First-principles data

FeCdSr2O4 in I4/mmm ((100) plane strained biaxially by -2.4%, remaining dimensions unchanged) was studied in BLYP, where its computed band gap equals 0.00 eV. Within MEAM (force field), MnFe2 in C2/m is found to have a volume of 12.0 Å³ per atom. TaLaCd2N4 in I-4m2 was studied in AM05, where its density of states within about 0.2 eV of the Fermi level equals 0.066 states/eV per atom. Si2GeSn in R3m (uniaxial strain ε = +1.6% along [1-100]) was studied in PET-MAD-S 1.6 (machine-learned potential), where its volume equals 24.6 Å³ per atom. Within PBE, Ta2LiNaO6 in R3 is found to have an elastic constant C13 of 62.66 GPa, an elastic constant C33 of 221.0 GPa, an elastic constant C44 of 64.60 GPa, a Poisson's ratio (Hill average) of 0.226, a longitudinal speed of sound in a polycrystal of 5.401 km/s and a transverse speed of sound in a polycrystal of 3.215 km/s. In2Ni in P-3m1 was studied in PBE, where its lowest optical phonon at the zone centre (negative if imaginary) equals 60.43 cm⁻¹. Au2AgPd in P-6m2 was studied in PBE, where its density of states within about 0.2 eV of the Fermi level equals 0.400 states/eV per atom and its mean Fermi velocity equals 8.120 10⁵ m/s. Zn2HgCdSe4 in P3m1 (under biaxial strain of +2% in the (0001) plane) was studied in PBE0, where its computed band gap equals 1.55 eV.